{"formula": "Pd2GeSi", "sg": "Pmc2_1, No. 26", "xc": "HSE12+SOC", "calculated energy gap [eV]": 0.00}
{"formula": "Cd4BiTeSBr", "sg": "I-4m2", "case": "on the lattice of Ca4BiTeSBr", "xc": "DFT-HSE06", "D(E) averaged from about 0.2 eV below to about 0.2 eV above EF [states/eV per atom]": 0.175}
{"formula": "VMnGa2", "sg": "F-43m", "case": "on the lattice of VMnAl2", "xc": "rSCAN", "remark": "doubtful", "net magnetic moment μ [μ_B/atom]": 0.14}
{"formula": "AgMn2GaTe4", "sg": "I-42m", "xc": "DFT-r2SCAN", "lowest q = 0 optical phonon frequency ν_opt (minus sign if imaginary) [cm^-1]": 37.68}
{"formula": "RbKAgSb", "sg": "Ama2", "xc": "MACE-MPA-0 (machine-learned potential)", "aggregate shear-wave velocity VS [km s⁻¹]": 1.244, "ΘD (elastic) [K]": 124.7}
{"formula": "intermetallic TaNb2Ag6In3", "sg": "Cmmm, No. 65", "xc": "DFT-PBEsol", "D(E) averaged from about 0.4 eV below to about 0.4 eV above EF [states/eV per atom]": 0.565, "polycrystalline shear modulus in the Voigt-Reuss-Hill approximation [GPa]": 31.03, "E_VRH [GPa]": 85.60, "ν (Hill average)": 0.379, "vL (polycrystal) [km s⁻¹]": 3.908, "aggregate shear-wave velocity VS [km s⁻¹]": 1.723}
{"formula": "ruthenium disulfide (RuS2)", "sg": "P4_2/mnm, No. 136", "lab value": "RuS2 (Pa-3): formation enthalpy = -47 kcal/mol, or -0.679 eV/atom (298 K)", "xc": "DFT-HSE06", "ΔHf [eV/atom]": -0.33}
{"formula": "HfTi2S3Se2Te", "sg": "Cm, No. 8", "xc": "r2SCAN+D3(BJ)", "mean atomic volume [Å^3/atom]": 22.6}
{"formula": "BaAgAuF6", "sg": "C2", "xc": "DFT-r2SCAN", "min. Ag–1NN distance [angstrom]": 2.151, "longest Ag bond length in the first coordination shell [angstrom]": 2.403}
{"formula": "In3Al2P5 (indium aluminum phosphide)", "sg": "R3m, No. 160", "xc": "PET-OMat-S (machine-learned potential)", "K0 [GPa]": 67}
{"formula": "intermetallic ScAgCuIn", "sg": "F-43m, No. 216", "case": "+2% biaxial strain in the (001) plane", "xc": "HISS", "D(E) averaged from about 0.2 eV below to about 0.2 eV above EF [states/eV per atom]": 0.282, "mean Fermi velocity ⟨vF⟩ [10⁵ m/s]": 7.565, "ΔE vs. the undeformed cell [meV per atom]": 3.264, "average of the two in-plane principal stresses (tension taken as positive) [GPa]": 1.520}
{"formula": "Be3MgSeTe3", "sg": "R3m", "case": "-2.4% uniaxial strain along [0001]", "xc": "DFT-HSE06", "average Poisson strain [%]": 0.557}
{"formula": "intermetallic Ti6Mn3TlIn2", "sg": "Cmmm, No. 65", "xc": "DFT-HSE06", "ΔHf [eV/atom]": 0.14}
{"formula": "HfPtS2Se2", "sg": "C2/m, No. 12", "xc": "r2SCAN+rVV10", "remark": "without LO-TO splitting", "highest optical phonon frequency at Γ [cm^-1]": 333}
{"formula": "intermetallic Ca4MgAg", "sg": "P4/mmm, No. 123", "xc": "DFT-PBEsol", "remark": "without LO-TO splitting", "highest optical phonon frequency at Γ [cm^-1]": 193}
{"formula": "intermetallic LiLuPtSn", "sg": "F-43m, No. 216", "xc": "SG4", "mean atomic volume [Å^3/atom]": 17.7}